First-principles data

crystal & system & functional & remark & result \\
\hline
CHCO* → CHC* + O* on Ru(0001) precovered with 11.8 O/nm² & in-plane cell area 1.02 nm² & rev-vdW-DF2 & - & length of the breaking C-O bond in the transition state 1.83 Å; absolute value of the transition-state imaginary frequency, frozen slab 475 cm-1; net Bader charge on the adsorbate in the activated complex -0.97 e; ZPE difference between transition state and initial state -0.07 eV \\
amorphous In-Ga-Zn oxide (In:Ga:Zn = 1:1:2) & Zn atom (bonded to 4 O; 2.91 Å from the defect) at interstitial H (charge -1; as H on metal; nearest metals Zn at 1.7 Å, Ga at 1.7 Å, Zn at 2.9 Å, Zn at 3.0 Å and In at 3.3 Å) & HSE06 on r2SCAN geometries & such values missed their lab check; a learned potential made the glass; usually not the lowest form at this charge; includes a lasting rearrangement of the glass; the sign means little, as η is near 1 & ⁶⁷Zn quadrupolar coupling constant C_Q 21.8 MHz \\